Simulation summary

| formula | space group | method | unit cell dimension a [angstrom] | cell parameter along the b axis [angstrom] | c-axis length [angstrom] | D_calc [g/cm³] | avg. NN distance r_NN [angstrom] | minimum distance from Mo to any other atom [angstrom] |
|---|---|---|---|---|---|---|---|---|
| TiMo | Cmmm | PBE | 3.174 | 4.667 | 4.304 | 7.489 | 2.674 | 2.674 |